## bare Ir(111) following fluorine adsorption, 23.6 × 10¹⁴ cm⁻² F added, 0.76 nm² cell
rev-vdW-DF2//r2SCAN+rVV10 results
remark: a rebuilt layer, which a real surface needn't reach; r2SCAN+rVV10 missed its lab check on level shifts
work function Φ: 8.09 eV
work-function difference, modified minus unmodified surface: 2.32 eV

## Co (Fm-3m), free-standing 0.46 nm diameter [110] nanowire, 4 atoms per repeat
RPBE on rescaled PBEsol geometries results
remark: this method missed its lab check on elements' work functions
work function: 4.07 eV